First-principles data

Sc4PdCu2Ag [R-3m, No. 166]
functional: r²SCAN
absorption of a small sphere in water (400 to 700 nm): 28 μm²/μm³
absorption of a small sphere in water (700 to 1350 nm): 8.6 μm²/μm³

CaPdZn3 [Cmcm, No. 63]
functional: r²SCAN
electrons per atom (filled shells, Pd 4d): 9.6
band centre from the Fermi level (filled shells, Pd 4d): -3.32 eV
electrons per atom (filled shells, Zn 3d): 10
band centre from the Fermi level (filled shells, Zn 3d): -7.49 eV

Mg2CoGe [P63/mmc, No. 194]
functional: r²SCAN
electrons per atom (filled shells, Co 3d): 8.2
band centre from the Fermi level (filled shells, Co 3d): -1.28 eV
electrons per atom (filled shells, Ge 4s): 1.6
band centre from the Fermi level (filled shells, Ge 4s): -9.03 eV
electrons per atom (filled shells, Ge 4p): 3.7
band centre from the Fermi level (filled shells, Ge 4p): -3.32 eV

Rh4Zn2InSn [P4/mmm, No. 123]
functional: r²SCAN
mean Bader charge (Rh): -0.63 e
mean Bader charge (Zn): 0.49 e
mean Bader charge (In): 0.72 e
mean Bader charge (Sn): 0.80 e

Dy3Sc2S7 [C2/m, No. 12]
functional: r²SCAN
unscreened plasma energy of free electrons: 2.05 eV
least unscreened plasma energy over polarisations: 0.74 eV
lowest plasmon: 1.17 eV
interband onset: 0.73 eV
width of clear window above plasmon: 0.00 eV
sunlight absorbed by an opaque piece: 76 %

LaFe5P3 [Cmcm, No. 63]
functional: r²SCAN
net magnetic moment: 1.4 μB/atom

C11H14ClN3O2S [P-1]
functional: r2SCAN+rVV10
nearest neighbours (C–Cl): 1.73 Å
nearest neighbours (C–S): 1.74 Å

tricopper silicide [Fm-3m, No. 225]
functional: r²SCAN
absorption of a small sphere in water (400 to 700 nm): 13 μm²/μm³
absorption of a small sphere in water (700 to 1350 nm): 11 μm²/μm³

ScMnRu [Imma]
functional: r²SCAN
remark: metallic, and in good metals electrons carry most of the heat
bulk over shear modulus: 2.62
longitudinal sound speed: 5.38 km/s
transverse sound speed: 2.71 km/s
mean sound speed: 3.04 km/s
Debye temperature: 357 K
minimum lattice thermal conductivity: 0.94 W/(m K)

Sr2CrN3 [P-1, No. 2]
functional: r²SCAN
electrons per atom (filled shells, Cr 3d): 4.4
band centre from the valence band top (filled shells, Cr 3d): -3.64 eV
electrons per atom (filled shells, N 2p): 4.3
band centre from the valence band top (filled shells, N 2p): -3.15 eV

Ra2BiAt [R-3m, No. 166]
functional: r²SCAN
r2SCAN gap without the coupling: 1.08 eV

Rb2AgCaBr6 [P4/mmm]
functional: r2SCAN+rVV10
volume: 33 Å³/atom